{"formula": "amorphous In-Zn-O with In:Zn = 1:1", "case": "O atom (bonded to 1 In and 3 Zn; 3.10 Å from the defect) at an O vacancy holding one H (charge +1; as H on metal; the missing O was bonded to 1 In and 3 Zn; nearest metals Zn at 1.9 Å, Zn at 2.0 Å, Zn at 2.2 Å, In at 2.4 Å and Zn at 3.0 Å)", "xc": "HSE06 on r2SCAN geometries", "remark": "such values missed their lab check; a learned potential made the glass", "C_Q (e²qQ/h) of ¹⁷O [MHz]": 2.34}
{"formula": "cubic OsSi", "sg": "Pm-3m, No. 221", "case": "point defect Si_Os", "xc": "RPBE + dilute-defect thermodynamics", "remark": "not checked against measurements", "effective defect formation energy in the stoichiometric compound at low temperature [eV]": 2.63}
{"formula": "NiAs-type IrSb", "case": "r2SCAN structure", "xc": "DFT-HSE06", "remark": "the lattice has imaginary phonons at 295 K in one or more functionals", "ballistic conductance per unit area across the (0001) plane [×10¹⁵ S/m²]": 0.755, "ballistic conductance per unit area across the (10-10) plane [×10¹⁵ S/m²]": 0.767, "ballistic conductance per unit area across the (11-20) plane [×10¹⁵ S/m²]": 0.743, "ballistic conductance per unit area across the (10-11) plane [×10¹⁵ S/m²]": 0.735}
{"formula": "hydrogen-passivated Si(100)-2×1 surface with a single H on every dimer atom", "case": "Cl atom (in Cl2HMoO; bonded to Mo; one of 2 alike) of reacted MoO2Cl2 (split into Cl2HMoO (with H from the slab, on Si) and O (on Si)), coverage 0.85 per nm²", "xc": "PBEsol ΔSCF on r2SCAN+rVV10 geometries", "remark": "not checked against measurements; other products may be lower; less sure, as electrons probably drifted into a level that the hole pulls down", "Cl 2p3/2 BE shift (reference: Cl attached to Mo in MoO₂Cl₂ vapor) [eV]": -2.85}
{"formula": "a free-standing (11-20) film of 6 cation layers cut from α (corundum, R-3c) Al2O3", "case": "indexed on a 4.8 × 4.8 × 13.0 Å cell, with 5 H2O taken up on each face per 36 Å² cell", "xc": "one-shot HSE06 on r2SCAN+rVV10 orbitals and geometries", "remark": "the same calculation in r2SCAN+rVV10 missed its lab check", "surface energy γ (mean of both faces, relative to the crystal and free H2O at 0 K) [J/m^2]": -0.46, "total-energy change on adsorption per H₂O added to the pristine slab (negative if stabilizing) [eV]": -1.147}
{"formula": "cubic Al₃Sc", "sg": "Pm-3m, No. 221", "case": "point defect Vac_Al", "xc": "r2SCAN + dilute-defect thermodynamics with r2SCAN vibrations", "remark": "this method missed its lab check on diffusion in compounds", "base-10 logarithm of the equilibrium number of defects per lattice site at 400 °C in the stoichiometric compound": -9.3, "log10 of the equilibrium defect concentration per lattice site at 400 °C with 0.2 at.% excess Al": -11.7, "log10 of the equilibrium defect concentration per lattice site at 400 °C with 0.2 at.% excess Sc": -7.1}
{"formula": "bare (110) face of RuAl", "case": "N atom (in C8H24N4Ta; bonded to 2 C and Ta; N-C 1.45 Å, N-Ta 2.04 Å) of reacted Ta(NMe2)5 (split into C8H24N4Ta (on Al and Ru), C2H5N (on Al and Ru) and H (on Ru)), coverage 1.00 per nm²", "xc": "r2SCAN ΔSCF on r2SCAN+rVV10 geometries", "remark": "its lab check passed, but had no case like this; other products may be lower; the hole is probably overscreened in this small cell; a charge-transfer final state, so the main line may lie higher", "Fermi-referenced N 1s XPS binding energy calibrated to a single measured peak [eV]": 398.29}
{"formula": "the gas-phase dissociation GaCl3(NH3) → GaCl3 + NH3", "xc": "PBE0-D3(BJ)//ωB97X-D3(BJ)", "remark": "not checked against measurements", "D_0 [eV]": 1.31}
{"formula": "beta-Ga₂O₃", "case": "Vac_Ga-Al_Ga associate, charge -1, spin 1, on the Ga site with 4 O at a mean 1.84 Å and the Ga site with 4 O at a mean 1.84 Å, about C2h symmetry, nucleus: Ga with 6 O at 1.92 to 2.09 Å, 1.97 Å from the atom with the most spin, mean of 4 alike", "xc": "DD-PBE0 on HSE06 geometries", "remark": "the isotropic part lacks core polarization", "⁶⁹Ga isotropic hyperfine coupling [MHz]": -43.0, "⁶⁹Ga anisotropic hyperfine parameter b (A∥ = a + 2b) [MHz]": -0.23}
{"formula": "SiH₄ on unpassivated GaSb(110)", "case": "coverage 0.63 per nm², intact", "xc": "ωB97M-V//r2SCAN+rVV10", "remark": "the same calculation in r2SCAN+rVV10 missed its lab check", "adsorption energy E_ads (negative = exothermic) [eV]": -0.38}
{"formula": "amorphous In-Ga-O with In:Ga = 3:1", "case": "In atom (neighbours O at 2.03, 2.09, 2.10, 2.15 and 2.24 Å; nearest metal In at 3.21 Å; 5.12 Å from the defect) at an O vacancy (charge +1; the missing O was bonded to 4 In; nearest metals In at 2.0 Å, In at 2.3 Å, In at 2.6 Å, In at 3.4 Å and In at 3.9 Å)", "xc": "LAK on r2SCAN geometries", "remark": "a learned potential made the glass; it may ionize in a larger cell; this form is never the stable one in HSE06", "l = 0 component of the spin population in the atom's PAW augmentation sphere [electrons]": 0.003, "p-orbital spin population in the atom's PAW sphere [electrons]": 0.002, "spin-up minus spin-down d occupation in the atom's PAW sphere [electrons]": 0.001}
{"formula": "pristine am-InGaZnO₄ surface", "case": "Cl atom (bonded to B) of intact adsorbed BCl3, coverage 0.86 per nm²", "xc": "HSE06 ΔSCF on r2SCAN+rVV10 geometries", "remark": "not checked against measurements; one small patch, and a learned potential made the glass; partly dissociated, with a bond stretched by over 18%; at best metastable, as a reacted form is lower", "Cl 2p3/2 BE shift (reference: Cl attached to B in BCl₃ vapor) [eV]": -1.60}
{"formula": "gaseous Mo(SiH3)Cl3", "xc": "ωB97M-V//ωB97X-D3(BJ)", "remark": "the singlet is spin-contaminated, so the true gap may be twice this", "singlet–triplet splitting E(S) − E(T) [kJ mol⁻¹]": 38.2}
{"formula": "4H-SiC", "case": "Hᵢ-Hᵢ associate, net spin 1 μB at charge -1 and 0 μB at charge -2", "xc": "HISS", "remark": "one charge is never the lowest (negative U); the pair isn't bound at some charges; such values missed their lab check", "vertical luminescence energy for conduction-band electron capture, initial defect charge -1 [eV]": 0.94, "vertical defect-to-conduction-band transition energy, initial charge -2 [eV]": 2.59, "vertical emission energy for recombination of a valence band hole with the defect in charge state -2 [eV]": 1.09, "vertical optical transition energy for hole ionization at q = -1 [eV]": 2.74}
{"formula": "β-Si3N4(0001) with 6.0 NH2 and 6.0 NH per nm²", "case": "Hf atom (in C4H14HfN3; bonded to 3 N, and to 2 N of the surface) of the adsorbed product of the step N-Hf(NMe2)3* + NH3 → N-Hf(NH2)(NMe2)2* + HNMe2 (earlier: Hf(NMe2)4 binds at N-H and loses NMe2 as HNMe2), coverage 0.67 per nm²", "xc": "r2SCAN ΔSCF on r2SCAN+rVV10 geometries", "remark": "not checked against measurements; the product may have lower forms; less sure for a transition metal in a compound", "Hf 4f7/2 BE shift vs. Hf coordinated by 4 N in a free TDMAH molecule [eV]": -1.11, "initial-state part of the Hf 4f7/2 shift (relative to Hf bonded to 4 N in gaseous Hf(NMe2)4) [eV]": -0.29, "final-state (screening) part of the Hf 4f7/2 shift (relative to Hf bonded to 4 N in gaseous Hf(NMe2)4) [eV]": -0.82}
{"formula": "H-covered Si(110)", "case": "neutral P atom on Si's site, 1.25 nm² cell", "xc": "rev-vdW-DF2//r2SCAN+rVV10", "remark": "r2SCAN+rVV10 missed its lab check", "energy change on moving the atom from the sixth layer to the top layer [eV]": 0.19, "E_seg (layer 6 → layer 2), negative if favorable [eV]": 0.05, "E_seg (layer 6 → layer 3), negative if favorable [eV]": 0.02, "segregation energy from layer 6 to layer 4, negative if favorable [eV]": 0.00, "segregation energy from the sixth atomic layer to the top atomic layer, with that site's H gone to the gas as ½ H2 (negative if favourable) [eV]": -0.83}
{"formula": "extra strontium atom in CH₂-bridged organosilicate glass (SiCOH) with a CH₂ bridge fraction of 0.25", "case": "charge +1, mean over cells' lowest sites", "xc": "DFT-r2SCAN", "remark": "the glass is a bond-switching model", "Bader partial charge of strontium [e]": 1.24, "spin moment of the whole cell (N↑ − N↓) [Bohr magnetons]": 1}
{"formula": "the reaction SiBr(CH3)3* → Si(CH3)3* + Br* on Mo(110)", "xc": "harmonic transition-state theory on r2SCAN+rVV10//rev-vdW-DF2", "remark": "the same calculation in rev-vdW-DF2 missed its lab check on barriers", "base-10 logarithm of the forward reaction rate constant in s⁻¹ at 200 °C": 9.5, "base-10 logarithm of the forward reaction rate constant in s⁻¹ at 300 °C": 10.0, "base-10 logarithm of the forward reaction rate constant in s⁻¹ at 400 °C": 10.3, "log10 of the reverse reaction rate per site in s⁻¹ at unit coverages and 300 °C": -5.8, "log10 of the reactive uptake coefficient per gas-surface collision at T = 300 °C": 0.0}
{"formula": "OH-terminated wz-CoO(0001), 5.7 bridge-bonded OH per nm², a model for cobalt's native oxide", "case": "reaction O-H* + Ru(tmm)(CO)3 → O-Ru(CO)3(tmm·H)* (Ru(tmm)(CO)3 = tricarbonyl(trimethylenemethane)ruthenium) at a full inhibitor layer of acetylacetone (enol) (bound by Hacac + OH* → C5H7O2* + H2O; 2.8 per nm²), 1.40 nm² cell", "xc": "r2SCAN+rVV10", "remark": "not checked against measurements; other bonds change too", "reaction energy before product desorption, relative to the separated reactants [eV]": -0.14}
{"formula": "BPSG oxide with atomic ratios B/Si = 3/14 and P/Si = 2/14 (simulation cell Si₂₈B₆P₄O₇₅)", "case": "reaction Si-O + HF → Si-F + H-O of one molecule with one Si-O bond, at one 1.61 Å bond picked as typical, with the attacked Si bonded to 4 O, and the leaving O to 2 Si at an angle of 150° to the bond", "xc": "transition-state theory on r2SCAN+rVV10", "remark": "not checked against measurements; the glass is a bond-switching model; no tunnelling or back reaction", "log10 of the attempt frequency in s⁻¹ at 25 °C, including the zero-point energy factor": 12.6, "lg k at 400 °C (rate constant k in s⁻¹, reactant molecule already beside the bond)": 1.3, "log10 of the number of reactions per bond per second at 400 °C when equilibrated with the gas at 1 bar": -2.1, "log10 of the attempt frequency in s⁻¹ at 400 °C, including the zero-point energy factor": 11.9, "lg k at 900 °C (rate constant k in s⁻¹, reactant molecule already beside the bond)": 5.6, "log10 of the number of reactions per bond per second at 900 °C when equilibrated with the gas at 1 bar": 1.1}
{"formula": "reaction [Ga(H₂O)₆]³⁺ + C₆H₄NO₂⁻ ⇌ [Ga(C₆H₄NO₂)(H₂O)₄]²⁺ + 2 H₂O in aqueous solution", "case": "ligand, in any protonation state: picolinate", "xc": "ωB97M-V/SMD//B3LYP-D4 with 12 explicit outer waters", "remark": "this method missed its lab check; the method's mean absolute error on like measurements is 1.8 log units", "lg K for complex formation at 25 °C": 6.6, "ΔG°_rxn(25 °C) [kJ mol⁻¹]": -37.6}
{"formula": "tetragonal CaRh₂Ge₂", "sg": "I4/mmm, No. 139", "xc": "RPBE", "remark": "not checked against measurements", "total Fermi surface area, summed over both spins [Å⁻²]": 16.4, "average Fermi velocity [×10⁵ m/s]": 6.44, "density of states at the Fermi level [states/(eV atom)]": 0.315}
{"formula": "monoclinic GaAl₇N₈", "sg": "Cm, No. 8", "case": "point defect Si_Al, an ordered alloy, on the 4b site with 4 N neighbours at a mean 1.89 Å", "xc": "DD-RSH-CAM", "remark": "a further charge may be stable; this method missed its lab check", "most positive stable charge state [e]": 1, "minimum stable charge state [e]": 0.00}
{"formula": "gaseous Al(NMe2)", "case": "name: (dimethylamido)aluminium", "xc": "r2SCAN-D4//ωB97X-D3(BJ)", "remark": "this method's mean absolute error is over its lab check's limit", "vertical ionisation energy (VIE) [eV]": 8.01}